Computed values

LDA+SOC run on La2Ti2O7 (lanthanum dititanate), (110) surface slab, approximately 12 Å thick, indexed in the ordered unit cell, with Se on the outermost O sites finished: ionisation energy = 6.34 eV
r2SCAN+D3(BJ) run on ordered SnMoS2.5Se1.5 (Cm, No. 8), isolated sheet, 1L nanosheet (remark: doubtful) finished: ionisation energy = 5.63 eV
r2SCAN meta-GGA run on (100)-oriented ordered CdS0.2Se0.8 surface (Immm, No. 71), thickness t = 7.9 Å finished: ionisation energy = 5.29 eV
SG4 run on (010)-oriented ordered Cs0.5K0.5C surface (Pnma, No. 62), thickness t = 5.9 Å finished: ionisation energy = 2.79 eV
HSE06 hybrid DFT run on LiBaBi (P4/nmm), (100) surface, 14.9 Å film finished: ionisation energy = 3.00 eV
r2SCAN+D3(BJ) run on MgGeO3 (P21/m), sheet, 1 layer finished: ionisation energy = 8.37 eV
DFT (PBEsol) run on Hf2PtS3Se3, neutral S vacancy (site 2 of 3) in a sheet, 27 atoms per supercell finished: ionisation energy = 5.55 eV
HISS+SOC run on (001)-oriented Cs2PdH2 surface (Pnnm, No. 58), thickness t = 8.1 Å finished: ionisation energy = 3.35 eV
r2SCAN meta-GGA run on SnAt2 (P6_3mc, No. 186), isolated sheet, 1L nanosheet finished: ionisation energy = 5.55 eV
PBE0@PBE run on Sn5GeS6, isolated sheet (remark: doubtful) finished: ionisation energy = 5.11 eV
r2SCAN+D3(BJ) run on AsSe2 (C2/m, No. 12), isolated sheet, 1L nanosheet finished: ionisation energy = 5.17 eV
v2-sregTM run on Hf2Zr2S7Se (Cm), sheet, 1 layer finished: ionisation energy = 6.39 eV
HSE12s run on Rb2CdFCl3 (Immm), (010) surface, 12.9 Å film finished: ionisation energy = 7.26 eV
HISS run on CaPS3, isolated sheet finished: ionisation energy = 8.05 eV
HSE06 hybrid DFT run on Cu2SiS3, (010) film, about 11 Å thick (on the ordered crystal's own axes), with O for the outermost S finished: ionisation energy = 5.27 eV
HSE06 hybrid DFT run on NaLiTa2S4 (P-3m1), (11-20) surface, 8.3 Å film finished: ionisation energy = 3.87 eV
DFT (PBEsol) run on (110)-oriented Cu2CdSiS2Te2 surface (Fmm2, No. 42), thickness t = 14.4 Å finished: ionisation energy = 5.05 eV
r2SCAN+rVV10 run on (001)-oriented baryte-type cesium permanganate surface, thickness t = 7.9 Å finished: ionisation energy = 7.47 eV
r2SCAN meta-GGA run on Na2UO4 (sodium monouranate) (Pbam, No. 55), (100) slab, thickness t = 5.7 Å finished: ionisation energy = 5.73 eV
r2SCAN meta-GGA run on (001)-oriented Tl2ZnF4 surface (I4/mmm, No. 139), thickness t = 13.8 Å finished: ionisation energy = 6.24 eV
HSE06 hybrid DFT run on In2Ga3N3As2 (Cm), (010) surface, 7.2 Å film finished: ionisation energy = 5.50 eV
HSE06 hybrid DFT run on CdO (I4/mcm), (110) surface, 10.8 Å film finished: ionisation energy = 5.45 eV
HSE06+D3(BJ) run on CuSO4 (copper sulfate) (P2_1/m, No. 11), isolated sheet, 2 layers thick (remark: not the ground state) finished: ionisation energy = 9.07 eV
DFT (PBEsol) run on (11-20)-oriented NaTbSe2 surface (R-3m, No. 166), thickness t = 8.2 Å finished: ionisation energy = 4.25 eV